* ZrPtH [P4/nmm, #129]: r2SCAN reflectivity (450 nm) 48 %, reflectivity (550 nm) 45 %, reflectivity (633 nm) 44 %, reflectivity (650 nm) 45 %
* Zr3Rh9Sn3Si2 [P-62m, #189]: r2SCAN reflectivity (450 nm) 48 %, reflectivity (550 nm) 50 %, reflectivity (633 nm) 51 %, reflectivity (650 nm) 52 %
* V8Mo4Cr [C2/m, #12]: r2SCAN reflectivity (450 nm) 57 %, reflectivity (550 nm) 60 %, reflectivity (633 nm) 61 %, reflectivity (650 nm) 61 %
* NiPdS4 [C2/c]: r²SCAN+rVV10 reflectivity (450 nm) 35 %, reflectivity (550 nm) 30 %, reflectivity (633 nm) 32 %, reflectivity (650 nm) 33 %
* Sr7Au3 [P6_3mc, #186]: r2SCAN reflectivity (450 nm) 64 %, reflectivity (550 nm) 70 %, reflectivity (633 nm) 67 %, reflectivity (650 nm) 67 %
* CaYCu2 [Fm-3m, #225]: r2SCAN reflectivity (450 nm) 33 %, reflectivity (550 nm) 44 %, reflectivity (633 nm) 41 %, reflectivity (650 nm) 44 %
* SrCaMg2 [P4/mmm, #123]: r2SCAN reflectivity (450 nm) 60 %, reflectivity (550 nm) 59 %, reflectivity (633 nm) 58 %, reflectivity (650 nm) 58 %
* CoRh2Zn [Fm-3m, #225]: r2SCAN reflectivity (450 nm) 61 %, reflectivity (550 nm) 63 %, reflectivity (633 nm) 67 %, reflectivity (650 nm) 66 %
* Au5GeSb4 [I4/mmm, #139]: r2SCAN reflectivity (450 nm) 81 %, reflectivity (550 nm) 78 %, reflectivity (633 nm) 80 %, reflectivity (650 nm) 80 %
* LaIr3Si2 [P6/mmm]: r2SCAN reflectivity (450 nm) 52 %, reflectivity (550 nm) 59 %, reflectivity (633 nm) 65 %, reflectivity (650 nm) 65 %
* Ca5RhPd2 [Pbam, #55]: r2SCAN reflectivity (450 nm) 48 %, reflectivity (550 nm) 51 %, reflectivity (633 nm) 53 %, reflectivity (650 nm) 54 %
* PdPtZnAl [F-43m]: r2SCAN reflectivity (450 nm) 37 %, reflectivity (550 nm) 59 %, reflectivity (633 nm) 74 %, reflectivity (650 nm) 77 %
* Sc4PbC2Bi [P-6m2, #187]: r2SCAN reflectivity (450 nm) 45 %, reflectivity (550 nm) 53 %, reflectivity (633 nm) 54 %, reflectivity (650 nm) 53 %
* Bi2Sn5S8 [P-3m1, #164]: r²SCAN+rVV10 reflectivity (450 nm) 57 %, reflectivity (550 nm) 50 %, reflectivity (633 nm) 50 %, reflectivity (650 nm) 49 %
* CaAgGa6 [P4/mmm]: r2SCAN reflectivity (450 nm) 64 %, reflectivity (550 nm) 62 %, reflectivity (633 nm) 62 %, reflectivity (650 nm) 62 %
* HfTi5Fe6 [Cmmm, #65]: r2SCAN reflectivity (450 nm) 59 %, reflectivity (550 nm) 58 %, reflectivity (633 nm) 59 %, reflectivity (650 nm) 58 %